DFT results

FeCoPt₄Ni₂ (1 0 0) (space group I4/mmm, no. 139), thickness t = 9.5 Å by HSE06 hybrid DFT => calculated bandgap 0.00 eV
Ti₂Pd₅ (0 0 1) (space group C2/c, no. 15), thickness t = 10.6 Å by DFT (PBEsol) => surface energy per unit area 2.03 J m-2
FeNi₅ (1 0 1) (space group P4/mmm, no. 123), thickness t = 11.9 Å by SOGGA => magnetic moment 0.99 Bohr magnetons per atom
FeCo₅ (101̄0) (space group P3̄m1, no. 164), thickness t = 13.6 Å by HSE06 hybrid DFT => calculated bandgap 0.00 eV
Ca2Nb2O7 (space group Fd-3m), K substituting for Ca, 1 in 8 by r2SCAN meta-GGA => ΔE_sub 4.77 eV
Y₄PoTe₃ (space group Pm3̄m, no. 221) by HSE06 hybrid DFT => DOS near EF (about ±0.4 eV) 0.602 states/eV per atom, Hill-averaged shear modulus GH 18.15 GPa, VRH Young's modulus 49.79 GPa, VRH Poisson's ratio 0.372
CdHg₃S₂Te₂ (112̄0) (space group R3m, no. 160), thickness t = 10.9 Å by rMS-RPBEl => conduction band minimum below the vacuum level 4.46 eV
CaLaSe₂ (space group I4₁/amd, no. 141), S at the Se position, 1 of 16 replaced by DFT (PBEsol) => DOS near EF (about ±0.4 eV) 0.388 states/eV per atom